crystal; symmetry; functional; result
CrWO4; C2/m; r2SCAN+U; mean atomic volume 10 Å³ per atom
KCH3; P6_3mc; DFT-r2SCAN; enthalpy of formation -0.2 eV per atom